{"compound": "Mo₃Si", "space_group": "Pm3̄n", "system": "hydrogen hopping between interstitial positions, without tunneling correction", "method": "PBEsol + harmonic transition-state theory on rescaled r2SCAN geometries and vibrations", "remark": "not checked against measurements", "log10 of the diffusivity in m²/s (100 °C)": -10.1, "log10 of the diffusivity in m²/s (400 °C)": -8.5, "log10 of the diffusivity in m²/s (800 °C)": -7.9, "activation energy of diffusion (Arrhenius slope at 400 °C) [eV]": 0.24, "log10 of the diffusion prefactor D0 in m²/s (400 °C)": -6.7}
{"compound": "a-Al₂O₃ with OH coverage of 7.2 nm⁻²", "system": "Cl atom (bonded to Ge; Cl-Ge 2.13 Å; one of 3 alike) of intact adsorbed GeCl4, at a coverage of 0.90/nm²", "method": "HSE06 ΔSCF on r2SCAN+rVV10 geometries", "remark": "not checked against measurements; one small patch, and a learned potential made the glass; the surface is metastable, as it has a lower form; a bond of the surface opens", "core-level Cl 2p3/2 binding-energy shift (relative to Cl bonded to Ge in gaseous GeCl4) [eV]": -1.97}